Simulation summary

r2SCAN+rVV10//rev-vdW-DF2 predicts that the reaction H2* + Cl* → HCl* + H* on Si-terminated MnP-type RhSi(011) (axes b < a < c) precovered with 8.8 Cl per nm² (1.58 nm² cell) (remark: the same calculation in rev-vdW-DF2 missed its lab check on clean surfaces' barriers) has a barrier height from the separately adsorbed reactants of 0.71 eV and an E$_a$ of the reverse step, with the products adsorbed apart as the reference of 0.75 eV.

PBEsol gives perovskite BaZrO3 with 2 Sc for Zr and 1 O vacancy in 8 formula units (lowest arrangement found, stress-free, space group Amm2) (remark: not checked against measurements; its symmetry isn't settled) a lowest Γ-point optical phonon frequency (39-atom cell, no LO-TO splitting) of 27 cm⁻¹ and a highest Γ-point optical phonon frequency (39-atom cell, without LO-TO splitting) of 788 cm⁻¹.

transition-state theory on r2SCAN+rVV10 predicts that the etch step (*Ge)(*GeH)Ge(OH)2 + H2O(g) → (*Ge)Ge(OH)3 + *GeH2 (H2O breaking the Ge-Ge chain bond; once the site has reacted with 1 H2O) on (110)-oriented germanium in which every top surface atom carries one H atom (1.36 nm² surface cell) (remark: this method missed its lab check on barriers) has a log10 reaction rate (s⁻¹ per free site, from gas, 1 Torr, 25 °C) of -16.7, a log10 reaction rate (s⁻¹ per free site, from gas, 1 Torr, 250 °C) of -8.6, a log10 reaction rate (s⁻¹ per free site, from gas, 1 Torr, 600 °C) of -4.2, a log₁₀ of the surface reaction rate constant k (s⁻¹) from the adsorbed state at 25 °C of -13.6, a log₁₀ of the surface reaction rate constant k (s⁻¹) from the adsorbed state at 250 °C of -2.6 and a log₁₀ of the surface reaction rate constant k (s⁻¹) from the adsorbed state at 600 °C of 3.4.

TASK predicts that interstitial H near the Al$_2$SiO$_5$/GaN(0001) interface (2.4 Å into the GaN from interface 2, the N face, (000-1), of GaN against Al2SiO5, bonded to 1 Ga + 1 N at charge +1, bonded to 2 Ga at charge -1) (remark: one site in one model; the same calculation in HSE06 missed its lab check) has a U_eff (q = 0) of -2.89 eV.

HSE06 on r2SCAN geometries gives an O atom (bonded to 1 In, 2 Ga and 1 Zn; 2.53 Å from the defect) at an O vacancy with one H 4.0 Å away (charge +1; as H on metal; the missing O was bonded to 1 In and 2 Zn; the metals nearest to the vacant site are Zn at 1.8 Å, In at 2.2 Å, Zn at 2.3 Å, In at 2.8 Å and Ga at 3.1 Å) in melt-quenched amorphous InGaZnO$_4$ (quench rate 270 K/ps) (remark: such values missed their lab check; a learned potential made the glass; includes a lasting rearrangement of the glass) a ¹⁷O quadrupole coupling constant (C_Q) of 1.75 MHz.

PBEsol ΔSCF on r2SCAN+rVV10 geometries gives a Cl atom (in Cl3Ti; bonded to Ti; accepting an H bond from O; Cl-Ti 2.46 Å) of the adsorbed product of the step O-H* + TiCl4 → O-TiCl3* + HCl on hydroxyl-covered MgO(111) bearing 13.1 bridge-bonded OH per nm² (1.09 nm⁻² coverage) (remark: its lab check passed, but had no case like this; the product may have lower forms) a BE(Cl 2p3/2) relative to E$_{vac}$ of the surface prior to adsorption (single-line experimental calibration) of 200.64 eV.

r2SCAN gives an oxygen interstitial complexed with an oxygen interstitial (O$_{\mathrm{i}}$–O$_{\mathrm{i}}$) in monoclinic zirconia (charge -2, C1 symmetry, atom: the other of the defect's two O, with 1 O and 3 Zr as neighbours) a highest local vibrational mode (LVM) frequency with only this atom allowed to move of 728 cm⁻¹, a ν̃_E (intermediate-stiffness axis, all other atoms fixed) of 557 cm⁻¹ and a single-atom vibrational frequency in the softest direction with all other atoms frozen of 458 cm⁻¹.

r2SCAN with HSE06 band edges predicts that aluminum in an interstitial position (Al$_{\mathrm{i}}$) in cubic zinc sulfide (remark: a lower state may be missing; the guest may have taken a host atom's site; the host's gap may be too narrow) has a (1+/1-) thermodynamic transition level above the valence band edge of 3.19 eV and a (1+/1-) thermodynamic transition level below the conduction band edge of 0.19 eV.

r2SCAN+rVV10 predicts that Si(OEt)4 adsorbed on bare Ta(110) (0.81 intact molecules per nm²) (remark: this method missed its lab check; at best metastable, as a reacted form is lower in r2SCAN+rVV10) has an adsorption energy E$_{ads}$ (negative = exothermic) of -2.62 eV.

rev-vdW-DF2 gives Al(C$_2$H$_5$)$_3$* → Al(C$_2$H$_5$)$_2$* + C$_2$H$_5$* on RuAl(100) with Al termination and a CO precoverage of 7.4 per nm² (surface cell area 1.07 nm²) (remark: the barrier may be too high, as the path starts above the reactants' lowest state; the surface itself rearranges; the layer rearranges into a higher form than its reference, and a lower one may exist; an earlier saddle may be higher) a length of the breaking Al-C bond in the transition state of 3.37 Å, a transition-state imaginary-mode wavenumber with immobile slab atoms, sign dropped of 43 cm⁻¹, a net Bader charge of the adsorbate at the transition state of 0.15 e and a ZPE correction to the forward barrier of 0.04 eV.

r2SCAN gives an O atom (bonded to 3 In and 1 Zn; to 4 In without the defect; 3.08 Å from the defect) at an O vacancy (charge +2; the missing O was bonded to 2 In and 2 Zn; nearest metals Zn at 2.1 Å, In at 2.3 Å, Zn at 2.5 Å, In at 3.0 Å and In at 3.6 Å) in In-Zn-O in the amorphous phase (In:Zn at. ratio 1:1) (remark: not checked against measurements; a learned potential made the glass; includes a lasting rearrangement of the glass; without the cell's charged background, about 0.2 eV higher per unit of positive charge; with the core hole its sign may differ) an O 1s binding energy shift in the initial-state approximation, relative to the O mean in the pristine film of 0.03 eV and an O 1s binding energy shift in the initial-state approximation, relative to the same atom without the defect of -0.29 eV.

PBEsol on HSE06 geometries predicts that Bi on Si's site next to a vacancy of Si in diamond cubic Si in Fd-3m (charge 0, spin 1/2, about Cs symmetry, nucleus: Si with 3 Si at 2.34 to 2.36 Å, with the most spin, mean of 2 alike) (remark: the ground state is unsure; may be spin-contaminated; the isotropic part lacks core polarization) has a ²⁹Si a$_{iso}$ of -187 MHz and an anisotropic part b of the silicon-29 hyperfine interaction (where A∥ = a + 2b) of -28.2 MHz.

r2SCAN with HSE06 band edges predicts that cerium at the boron position (CeB) in Al$_7$BN$_8$ in Cm (atomically ordered alloy) (remark: not checked against measurements) has a ZPL energy for hole capture by the 0 charge state of 2.58 eV, a lattice reorganization energy λ (h⁺ capture, initial q = 0) of 0.61 eV, a mean phonon energy ħω for hole capture at q = 0 of 81 meV, a lower bound on the Huang–Rhys factor S for hole capture in charge state 0 of 7.5, a classical NMP hole-capture barrier (initial charge state 0) of 1.60 eV and a PL band width W(300 K) for hole capture by the 0 state of 0.55 eV.

ωB97X-D3(BJ) predicts that the reactant complex of the gas-phase protolysis Nb((CH3)3CN)(N(CH3)2)3 + (CH3)2NNH2 → Nb(CH3N(CH3)NH)((CH3)3CN)(N(CH3)2)2 + HN(CH3)2 (S = 0) has a S − ΣS(free reactants) at 298 K, 1 bar of -195.0 J/(mol K) and a sum of Hirshfeld charges on the atoms of the first reactant of -0.14 e.

TASK gives defect complex of an oxygen vacancy and an added hydrogen atom near the a-HfO$_2$/a-SiO$_2$ heterointerface (2.0 Å from interface 1 on the amorphous HfO$_2$ side) (remark: one site in one model; the glass itself may hold the carrier; includes a wider rearrangement of the stack; the same calculation in HSE06 missed its lab check) a (+1/-1) charge transition level above the VBM of amorphous HfO$_2$ of 4.41 eV and a (-1/-3) charge transition level above the VBM of amorphous HfO$_2$ of 4.44 eV.

HSE06 predicts that an O vacancy near the amorphous Al$_2$O$_3$/β-Ga$_2$O$_3$(-201) interface (1.4 Å into the amorphous Al2O3 from interface 1, total charge +2, reaction: H in the O vacancy + H on a nearby anion → the vacancy + H2) (remark: one path at one site in one model; not checked against measurements) has an E$_a$,fwd of 1.24 eV, a reverse energy barrier of 0.51 eV and a total-energy change from initial to final state of 0.73 eV.